First-principles data

## α-aluminum(III) oxide in R-3c, F_O-Cl_O, charge -1, spin 1/2, about C1 symmetry, nucleus: O with 4 Al at 1.83 to 2.14 Å, 3.34 Å from the atom with the most spin
DFT-HSE06 results
remark: this charge is never the stable one
net p-electron spin within the atom's projector augmented-wave sphere: 0.017 electrons

## amorphous indium-zinc oxide (5:1 In:Zn), O atom (bonded to 4 In at 2.07 to 2.41 Å), quenched sample no. 5, free of defects
DFT-r2SCAN results
remark: such values missed their lab check; a learned potential made the glass; the sign means little, as η is near 1
¹⁷O QCC (C_Q): 2.70 MHz
electric-field-gradient (EFG) asymmetry η: 0.94

## gaseous Pd(OH)(dmap), name: (1-dimethylamino-2-propoxo)(hydroxo)palladium
binary-encounter-Bethe (BEB) theory on Hartree-Fock orbitals with an ωB97M-V threshold results
remark: not checked against measurements
total electron impact ionisation cross-section at 50 eV: 20.6 Å²
total electron impact ionisation cross-section at 70 eV: 22.6 Å²
total electron impact ionisation cross-section at 100 eV: 22.7 Å²
total electron impact ionisation cross-section at 200 eV: 18.9 Å²
total electron impact ionisation cross-section at 500 eV: 11.5 Å²
total electron impact ionisation cross-section at 1000 eV: 7.10 Å²

## amorphous SiO2 with 4.1 OH per nm², band of the bend of OH bonded to Si (mixed with the Si-O stretch of OH bonded to Si; the 2nd highest in wavenumber of 3 such; 2 modes per cell), 1.5 nm² cell
r2SCAN+rVV10 results
remark: one small patch, and a learned potential made the glass
band composition (share of the assigned motion): 49 %

## cubic platinum dialuminide (PtAl2) in Fm-3m, tin diffusing by the vacancy mechanism, substitutional on the Al site, paired with V_Al
DFT-r2SCAN results
remark: this method missed its lab check
activation energy of diffusion at a fixed vacancy concentration: 0.88 eV

## amorphous In-Ga oxide (In:Ga = 2:1), O atom (bonded to 2 In and 2 Ga; 3.65 Å from the defect) at an O vacancy with one H 2.8 Å away (charge -1; as H on metal; the missing O was bonded to 2 In and 2 Ga; the metals nearest to the vacant site are In at 1.8 Å, Ga at 1.9 Å, In at 2.2 Å, Ga at 2.5 Å and Ga at 3.6 Å)
DFT-r2SCAN results
remark: such values missed their lab check; a learned potential made the glass; metals trap two of the electrons, and in HSE06 such forms are almost never as stable as charge +1; includes a lasting rearrangement of the glass
¹⁷O QCC (C_Q): 3.72 MHz
electric-field-gradient (EFG) asymmetry η: 0.81

## diamond cubic elemental silicon in Fd-3m, Cd_Si defect, spin magnetic moments of 1 and 0 μB in charge states -1 and -2, respectively
DD-r2SCAN + one-dimensional multiphonon theory with HSE06 coupling results
remark: the carrier changes its orbital on the way; from an extrapolated curve; other routes probably dominate; such values missed their lab check badly, and real capture can be far faster
direct MPE hole capture cross section at 300 K (initial charge -2): 9.4e-24 cm²

## amorphous phase of HfO2, reaction Hf-O + H2S → Hf-SH + H-O of one molecule with one Hf-O bond, at a typical 2.01 Å bond making Hf–O–Hf angles of 104° and 137°, target Hf bonded to 5 O, leaving O to 3 Hf
PBE0-D3(BJ) on r2SCAN+rVV10 geometries results
remark: the same calculation in r2SCAN+rVV10 missed its lab check on reaction energies; a learned potential made the glass; other bonds change too; the search is unsure in glasses with a metal; the attacked bond doesn't fully break
ΔrE relative to the infinitely separated molecule and glass, negative if exoergic: 2.01 eV

## beta-carborundum, B_C defect, spin magnetic moments of 2 and 1 μB in charge states +1 and 0, respectively
DFT-r2SCAN results
remark: one charge would lose its carrier to a band; from an extrapolated curve; such values missed their lab check
reorganisation energy λ for q = +1, starting at the q = 0 equilibrium geometry: 0.13 eV
Huang–Rhys factor on the q = +1 potential energy surface, starting from the q = 0 structure: 1.9

## amorphous In-Zn oxide (In:Zn = 1:2), O atom (bonded to 2 In and 2 Zn; to 2 In and 1 Zn without the defect; 2.55 Å from the defect) at interstitial H (charge -1; as H on metal; nearest metals In at 1.8 Å, Zn at 1.9 Å, Zn at 2.1 Å, In at 2.9 Å and In at 2.9 Å)
LAK on r2SCAN geometries results
remark: such values missed their lab check; a learned potential made the glass; usually not the lowest form at this charge
¹⁷O QCC (C_Q): 2.26 MHz

## dissociation of adsorbed CH3OH into adsorbed CH3O and H on (CH3)3CN-precovered Mo(110) (2.9 (CH3)3CN per nm²), supercell area of 1.75 nm²
r2SCAN+rVV10//rev-vdW-DF2 results
remark: not checked against measurements
energy change of the surface reaction, each species adsorbed on its own: -1.86 eV

## IrF6* → IrF5* + F* step on IrSi(011) with Si termination, axes b < a < c, and 7.6 Cl per nm² preadsorbed, supercell area of 1.57 nm²
harmonic transition-state theory on r2SCAN+rVV10//rev-vdW-DF2 results
remark: the same calculation in rev-vdW-DF2 missed its lab check on clean surfaces' barriers; the barrier may be too high, as the path starts above the reactants' lowest state; the layer rearranges into a higher form than its reference, and a lower one may exist; the saddle is mainly another motion than the bond's breaking; may be too fast, as any rise to the separated fragments isn't counted
log10 kf(200 °C) in s⁻¹: 9.5
log10 kf(300 °C) in s⁻¹: 10.0
log10 kf(400 °C) in s⁻¹: 10.4

## the aqueous oxidation of the Si-Ge bond of SiH2(OH)-GeH3 (a cluster model of SiGe) by H2SO5, 3 further explicit waters, etchant at 1 mol/L, its parts already together, multistep oxidation
ωB97M-V/C-PCM//B3LYP-D4 results
remark: this method missed its lab check
G(reactant complex) − G(separated reactants) at 25 °C: 16.5 kJ mol⁻¹
free energy ΔG of the reaction intermediate referenced to infinitely separated reactants (adduct, 25 °C): 43.9 kJ mol⁻¹
Gibbs energy of the second transition state relative to the separated reactants (Si-O forms, Ge-O forms, Si-Ge breaks, O-O breaks and H transfer, 25 °C): 101.2 kJ/mol
free energy of the product complex with respect to the isolated reactants at 25 °C: -453.4 kJ mol⁻¹

## initially clean Ru(10-10) after adsorption of 2.2 Cl atoms per nm², 0.92 nm² supercell
r2SCAN+rVV10 results
remark: from a provisional projection; its electronic state is in doubt; r2SCAN+rVV10's magnetism here may be an artefact
pre-modification mean ICOHP of the Ru-Ru back bonds that survive, at surface Ru that becomes bonded to 1 added Cl: -1.64 eV
bond-averaged ICOHP for intact back bonds from surface Ru with 1 added Cl to neighboring Ru, after modification: -1.55 eV

## hexagonal lanthanum sesquioxide, Zr_La-Si_La, charge +1, spin 1/2, about Cs symmetry, nucleus: Zr with 5 O at 2.04 to 2.45 Å and 1 Si at 3.09 Å, part of the defect and with the most spin
DD-PBE0 on HSE06 geometries results
remark: this charge is never the stable one
spin density integrated over the atom's Voronoi cell: 0.520 electrons

## reaction 9 Cu(P(CH3)3)(acac)(g) + 9 [Al(CH3)2Cl]2(g) → Cu9Al4(s) + 9 Al(acac)Cl2(g) + 5 Al(CH3)3(g) + 9 P(CH3)3(g) + 21 CH3(g), acac: acetylacetonate
CCSD(T) with measured sublimation enthalpies and rev-vdW-DF2's formation energy of the solid results
change in enthalpy on reaction, ΔH, at 298 K: 26.59 eV

## (010) β-Ga2O3 hydroxylated to 5.8 bridging and 5.8 terminal OH/nm², surface Ga atom (bonded to 5 O, and to Cl of the adsorbate; 1.8 Å below the adsorbate-free surface's top heavy atom) beside the adsorbed product of the step O-H* + AlCl3 → O-AlCl2* + HCl, coverage = 0.73/nm2
r2SCAN+rVV10 results
remark: the product may have lower forms
smallest bond length d(Ga–O): 1.91 Å
longest Ga-O bond distance: 2.08 Å
substrate–adsorbate bond distance d(Ga–Cl): 2.55 Å

## zincblende cadmium(II) telluride in F-43m, Ag_Cd defect, spin magnetic moments of 1 and 0 μB in charge states 0 and -1, respectively
DFT-HSE06 results
remark: from an extrapolated curve; such barriers missed their lab check, and real ones can be far lower
classical electron capture barrier at charge 0 from the configuration coordinate diagram: 2.30 eV
height of the crossing point above the initial-state minimum in the configuration coordinate diagram, hole capture at q = -1: 0.04 eV

## Ir(111)-(2×2) with 0.25 ML of O in fcc sites, adsorbed product of the step Ru(EtCp)2 → Ru(EtCp)* + EtCp*, coverage = 0.98/nm2
r2SCAN on r2SCAN+rVV10 geometries results
remark: the product may have lower forms
work function of the adsorbate-covered surface: 3.93 eV

## single Pd adatom at a square-microfacet (A-type) step on the Os(0001) surface
transition-state theory on RPBE with r2SCAN+rVV10's prefactor results
remark: the same calculation in r2SCAN+rVV10 missed its lab check on barriers
Γ_hop per path for step descent at 25 °C: 93000 s⁻¹
Γ_hop per path for step descent at 100 °C: 2.8e+06 s⁻¹
Γ_hop per path for step descent at 250 °C: 1.3e+08 s⁻¹
Γ_hop per path for step descent at 400 °C: 1.2e+09 s⁻¹

## the reaction Ta(NH3)F5* → TaF5* + NH3* on N-terminated ε-TaN(10-11)
harmonic transition-state theory on optB88-vdW//rev-vdW-DF2 results
remark: the same calculation in rev-vdW-DF2 missed its lab check on barriers
log10 kf(200 °C) in s⁻¹: 6.1
log10 kf(300 °C) in s⁻¹: 7.6
log10 kf(400 °C) in s⁻¹: 8.7
base-10 logarithm of the per-site reverse rate constant in s⁻¹ at 300 °C and unit coverages: 2.8

## amorphous indium-zinc oxide (2:1 In:Zn), Zn atom (neighbours O at 1.95, 2.04, 2.05, 2.11 and 2.45 Å; H at 1.97 Å; nearest metal Zn at 2.72 Å; 1.97 Å from the defect) at interstitial H (charge -1; as H on metal; nearest metals Zn at 2.0 Å, In at 2.0 Å, Zn at 2.0 Å, Zn at 2.3 Å and Zn at 3.1 Å)
LAK ΔSCF on r2SCAN geometries results
remark: not checked against measurements; a learned potential made the glass; it may ionize in a larger cell; usually not the lowest form at this charge; without the cell's charged background, about 0.2 eV higher per unit of positive charge
core-electron binding energy shift ΔCEBE of Zn 2p from the Zn mean in the defect-free film: -0.24 eV

## amorphous indium-gallium oxide (1:5 In:Ga), mean spectrum of 8 random O atoms, melt-quench model no. 1, without defects, 1 eV smearing, energy calibration from the experimental ZnO peak position
r2SCAN with a full core hole results
remark: such values missed their lab check; a learned potential made the glass
leading-edge position of the O K-edge XAS at σ_abs = 0.25 Mb: 532.64 eV
O K-edge absorption centroid position in the 528–548 eV window: 538.94 eV
1st peak energy in O K-XANES (of 2 peaks): 534.7 eV
O K-edge photoabsorption peak location (no. 2 of 2): 538.8 eV

## amorphous indium-gallium oxide (1:2 In:Ga), In atom (bonded to 6 O at 2.06 to 2.28 Å), quenched sample no. 5, free of defects
DFT-r2SCAN results
remark: such values missed their lab check, which had only other elements; a learned potential made the glass
quadrupole coupling constant C_Q of ¹¹⁵In: -186 MHz
electric-field-gradient (EFG) asymmetry η: 0.83